First-principles data

We ran HSE on germanium-site gallium in hexagonal Co6BGe2 (P-62m, No. 189) (1 of 6 replaced) (remark: doubtful: the cells may be in different spin or electronic states, so their differences needn't come from the stated change) and found that its D(E) averaged from about 0.4 eV below to about 0.4 eV above EF is 0.203 states/eV per atom, its DOS spin polarization near EF is -22.85 %, its net spin magnetic moment per cell is 25.76 μ_B and its maximum local spin moment is 1.739 μ_B.
We ran r²SCAN on TiTaCo2 (P4/mmm) and found that its heat of formation is -0.18 eV per atom.
When the (001) surface of orthorhombic V2Pt (Fmmm, No. 69) (thickness t = 11.7 Å) is calculated with optB88-vdW, the work function is 4.59 eV.
We ran r2SCAN+D3(BJ) on the (001) surface of orthorhombic UWC2 (Pnma, No. 62) (thickness t = 5.5 Å) and found that its work function is 4.90 eV.
When iron-site cobalt in tetragonal V2MoFe (P4/mmm, No. 123) (1 of 8 replaced) is calculated with GGA-PBEsol, the substitution energy E_sub is 0.17 eV.
When orthorhombic PbBrI (Pnma, No. 62) is calculated with PET-MAD-S 1.6+D3(BJ) (machine-learned potential), the volume per atom is 34.0 A^3/atom.
We ran r²SCAN on ScZrCoSi2 (C2/m) and found that its volume per atom is 15.8 A^3/atom.
We ran r²SCAN on tetragonal RuCo2PtAl4 (P4/mmm, No. 123) and found that its calculated bandgap is 0.00 eV.
We ran HSE on tetragonal Sc2FePt (P4/mmm, No. 123) (remark: doubtful: it includes the strain energy of another functional's geometry) and found that its heat of formation is -0.59 eV per atom.
We ran WC on CdTe (P42/mnm) (remark: doubtful: it includes the strain energy of another functional's geometry) and found that its heat of formation is -0.33 eV per atom. Experimentally, CdTe (F-43m) has a formation enthalpy of -23 kcal/mol.
We ran r2SCAN+rVV10 on gold-site nickel (site 2 of 4) in tetragonal Au9AgIn2 (P4/mmm, No. 123) (1 of 18 replaced) and found that its D(E) averaged from about 0.4 eV below to about 0.4 eV above EF is 0.327 states/eV per atom.
When tetragonal Fe6Co4PtNi (P4mm, No. 99) is calculated with r²SCAN, the cell parameter a is 2.802 Å and the unit cell dimension c is 18.15 Å.